Calculated properties

Within r²SCAN+rVV10, C<sub>12</sub>H<sub>13</sub>ClN<sub>2</sub>O (Pmn2<sub>1</sub>) is found to have a minimum H–N interatomic distance of 1.06 Å, a minimum C–H interatomic distance of 1.08 Å, a minimum C–O interatomic distance of 1.22 Å, a minimum C–N interatomic distance of 1.34 Å and a minimum H–Cl interatomic distance of 1.96 Å.
Mg<sub>4</sub>Pd<sub>15</sub>Cu (P4/mmm) was studied in r2SCAN meta-GGA, where its real permittivity ε′ at 633 nm equals -7.9 and its imaginary part of the relative permittivity at 633 nm equals 16.
Within r2SCAN meta-GGA, Y<sub>2</sub>NiRh<sub>2</sub>Si<sub>3</sub> (Amm2) is found to have a volume of 17 Å³ per atom.
SrCa (Pmmn) was studied in r2SCAN meta-GGA, where its average QTAIM atomic volume of Sr equals 40.1 Å3 and its average QTAIM atomic volume of Ca equals 58.8 Å3.